Simulation summary

1. La3Ag4Sn4 (space group Immm): r2SCAN meta-GGA mean Bader charge on lanthanum atoms 1.49 e, mean Bader charge on silver atoms -0.45 e, mean Bader charge on tin atoms -0.66 e